DFT results

Crystal & Symmetry & Case & Method & Remark & Electron effective mass [m_e] \\
\hline
In$_2$HfBr$_2$I$_4$ & C2/m & (100) in-plane biaxial strain of +3%, no out-of-plane cell relaxation & DFT (PBEsol) & - & 0.99 \\
AlGaS$_2$Se & Cmc2$_1$ & (010) biaxial strain, ε = -0.8% & mTASK & doubtful & 0.40 \\
LaFCl$_2$ & R3m & ε = +1.5% along [1$\bar{1}$00], all other strain components zero & rev-vdW-DF2 & doubtful: the pseudopotential, basis or grid may have caused an error & 2.77 \\
Na2ScBiSe2S2 & P2/m & - & DFT (r2SCAN) & doubtful & 0.80 \\
CS2 & Cmce & at 0.5 GPa & HSE06+D3 & - & 1.12 \\
GeAs$_4$S$_7$ & P$\bar{3}$m1 & - & r²SCAN+rVV10 & - & 0.24 \\
Ba$_2$LuBiO$_6$ & C2/m & - & PBEsol+D3(BJ) & - & 0.34 \\
C$_8$H$_{32}$N$_4$O$_{16}$P$_4$ & I$\bar{4}$ & pressurized to 4 GPa & PBEsol+D3 & - & 1.21 \\
Ga$_3$Al$_2$As$_5$ & I$\bar{4}$m2 & - & DFT (r2SCAN) & - & 0.10 \\
delafossite CuInO2 & R-3m & +3.38% shear strain between [0001] and [11-20] & vdW-DF-cx & - & 0.49 \\
C$_{38}$H$_{22}$ & P2$_1$/c & pressurized to 1 GPa & DFT (r2SCAN) & doubtful & 2.84 \\
ZnAlPSe & R3m & - & WC & doubtful & 0.35 \\
K$_2$CdGeO$_4$ & I$\bar{4}$ & - & DFT (PBEsol) & - & 0.39 \\
stannite Cu$_2$CdSiTe$_4$ & - & (110) biaxial strain, ε = +1.2% & hybrid DFT (HSE06) & doubtful: the k-points may have missed a band edge, or a crossing of bands & 0.12 \\
Na$_2$Pt$_4$SeS$_5$ & Cm & - & DFT (r2SCAN) & - & 0.40 \\
Rb$_2$LiAuH$_6$ & I4/mmm & uniaxially strained by +0.5% along [100] & TASK & doubtful & 1.33 \\
Ga$_7$AlTe$_2$Se$_6$ & P3m1 & ε = +2% along [1$\bar{1}$00], all other strain components zero & AK13 & - & 0.61 \\
beta-PbO & Pbcm & - & GLLB-SC & - & 0.42 \\
C$_{10}$H$_{10}$Br$_2$N$_2$ & P$\bar{1}$ & pressurized to 4 GPa & HISS & - & 1.58 \\
AuAlSe$_2$ & R$\bar{3}$m & - & DFT (r2SCAN) & - & 0.17 \\
Ca$_3$SO$_6$ & R$\bar{3}$ & - & TASK & - & 0.89 \\
Ag$_2$MgSnS$_4$ & I$\bar{4}$2m & - & DFT (PBEsol) & - & 0.11 \\
Sn$_4$ZnSe$_2$Te$_3$ & R3m & - & DFT (r2SCAN) & doubtful: the gap is so narrow that the bands may be inverted & 0.21 \\
PtSi$_2$O$_4$ & P2$_1$/c & - & rev-vdW-DF2 & - & 0.68 \\
Na$_4$MgSi$_2$Se$_6$ & C2 & uniaxially strained by -3% along [100] & DFT (PBEsol) & doubtful & 0.72 \\
Mg2AgAlSe4 & I-42m & - & DFT (r2SCAN) & - & 0.19 \\
LiLuRhSb & F-43m & - & r²SCAN+SOC & - & 0.33 \\
Zn$_8$SeTe$_7$ & Pmm2 & - & DFT-LDA & - & 0.08 \\
IFCl$_2$ & P$\bar{1}$ & - & HSE06+D3(BJ) & doubtful & 0.83 \\
Sr$_2$Sc$_2$O$_5$ & P4/mmm & uniaxially strained by -3% along [100] & DFT-LDA & - & 0.75 \\
In$_2$Ga$_2$SSe$_3$ & Pm & (001) biaxial strain, ε = -3.6% & r²SCAN+D3(BJ) & doubtful & 0.27 \\
monoclinic CBr$_4$ & - & pressurized to 6 GPa & rVV10 & - & 1.52 \\